First-principles data

compound & symmetry & system & method & remark & E(α = 1 μm⁻¹) [eV] \\
\hline
W2Ag2O7 & No. 2 & - & r2SCAN with independent particles and HSE06's gap, where absorption reaches 1 per μm & by direct transitions alone, 0.10 eV above the indirect gap & 3.80 \\
CuLiS & No. 194 & - & r2SCAN+rVV10 with independent particles and HSE06's gap, where absorption reaches 1 per μm & - & 2.17 \\
ZrOSe & P213 & - & r2SCAN with independent particles and HSE06's gap, where absorption reaches 1 per μm & by direct transitions alone, 0.67 eV above the indirect gap & 3.62 \\
SnIn2MgP4 & No. 31 & - & r2SCAN+rVV10 with independent particles and r2SCAN+rVV10's gap, where absorption reaches 1 per μm & - & 1.62 \\
SnK2S3 & No. 36 & gap: HSE06, wavelength: 589, thickness: 500 & r2SCAN+rVV10 with independent particles and HSE06's gap, where absorption reaches 1 per μm & - & 2.63 \\
ZnSe2O5 & No. 60 & - & r2SCAN with independent particles and HSE06's gap, where absorption reaches 1 per μm & 0.31 eV above the gap & 4.72 \\
WLuSe2Br3 & No. 5 & - & r2SCAN+rVV10 with independent particles and HSE06's gap, where absorption reaches 1 per μm & - & 1.86 \\
Li11Si6As5Te22 & No. 1 & gap: HSE06, wavelength: 589, thickness: 30 & r2SCAN+rVV10 with independent particles and HSE06's gap, where absorption reaches 1 per μm & by direct transitions alone, 0.09 eV above the indirect gap & 1.75 \\
rutile TiO2 & P42/mnm & gap: HSE06, wavelength: 589, thickness: 500 & r2SCAN+rVV10 with independent particles and HSE06's gap, where absorption reaches 1 per μm & - & 3.90 \\
C3N4 & No. 187 & - & r2SCAN+rVV10 with independent particles and HSE06's gap, where absorption reaches 1 per μm & 1.48 eV above the gap & 3.98 \\
Ga3InTeSe3 & No. 160 & - & r2SCAN+rVV10 with independent particles and HSE06's gap, where absorption reaches 1 per μm & 0.30 eV above the gap & 1.75 \\
KGeSiH & No. 164 & - & r2SCAN with independent particles and r2SCAN's gap, where absorption reaches 1 per μm & - & 1.89 \\